Calculated properties

zincblende gallium(III) arsenide [F-43m, #216], S_As-V_Ga pair, charge 0, spin 1, about Cs symmetry, nucleus: As with 3 Ga at 2.44 to 2.47 Å, 3.61 Å from the atom with the most spin; hybrid DFT (HSE06) (remark: the ground state is unsure; the isotropic part lacks core polarization; in a test radical the isotropic part was over 25% off the all-electron value); principal ⁷⁵As hyperfine value (smallest in size) 220 MHz; principal ⁷⁵As hyperfine value (middle in size) 222 MHz; principal ⁷⁵As hyperfine value (largest in size) 360 MHz
beta-gallium(III) oxide, Li_Ga center, charge 0, spin 1, on the Ga site with 4 O at a mean 1.84 Å, about C1 symmetry, nucleus: O with 3 Ga at 1.85 to 2.00 Å, 4.93 Å from the atom with the most spin; r²SCAN on HSE06 geometries (remark: in a test radical the isotropic part was over 25% off the all-electron value); isotropic ¹⁷O hyperfine coupling a -18.4 MHz; axial ¹⁷O hyperfine coupling b (A∥ = a + 2b) -13.4 MHz
Sb_3/TiC(100) (clean surface), prior to any reaction with the substrate; r²SCAN+rVV10 (remark: this method missed its lab check); energy of the heaped or upright form less the flat-lying form 1.42 eV
transition state of the gas-phase ligand exchange MoO2(acac)2 + AlCl3 → MoO2(acac)Cl + Al(acac)Cl2, singlet path; acac: acetylacetonate; ωB97X-D3(BJ); Al-O distance (forming bond) 1.83 Å; Al-O Mayer bond order (forming bond) 1.42
pristine MgO(100), C atom (bonded to 3 H and N; one of 4 alike) of intact adsorbed Hf(NEtMe)4, at a coverage of 0.71/nm²; r²SCAN on r²SCAN+rVV10 geometries; Bader charge of C (ground state) 0.33 e; Bader charge of C (with the core hole, counting its charge) -0.79 e; adsorbate's gain of Bader electrons with the core hole (which overstates the charge transfer) 0.13; range of the initial-state C 1s shifts over the like atoms (highest less lowest) 0.61 eV
wurtzite gallium(III) nitride, Ta_Ga center, charge +1, spin 1/2, about Cs symmetry, nucleus: Ga with 4 N at 1.94 to 1.98 Å, 3.28 Å from the atom with the most spin, mean of 2 alike; r²SCAN on HSE06 geometries (remark: rough, as it's sensitive to the k-mesh; the isotropic part lacks core polarization; in a test radical the isotropic part was over 25% off the all-electron value); isotropic ⁶⁹Ga hyperfine coupling a 51.7 MHz; axial ⁶⁹Ga hyperfine coupling b (A∥ = a + 2b) 2.42 MHz
hydroxylated α-Al2O3(0001), with 15.3 bridging OH per nm², In atom (bonded to 6 O, and to O of the surface) of intact adsorbed In(acac)3, coverage 0.73 per nm²; HSE06 ΔSCF on r²SCAN+rVV10 geometries (remark: its lab check passed, but had no case like this; its calibration, in a metal, may not carry over); core-level In 3d5/2 binding energy (from the vacuum level of the adsorbate-free surface, calibrated to one measured line) 449.59 eV
1L-MoS2, one impact of a neutral 75 eV Ar atom, normal incidence, aimed 0.1 Å from the highest atom (S), path passing 0.10 Å from S at the top and 1.73 Å from Mo 1.6 Å below the top, slab at 0 K, at peak force on the projectile; DFT (r2SCAN) (remark: not checked against measurements; one trajectory, not a mean); potential energy (relative to the slab at rest and the projectile far away) 34.44 eV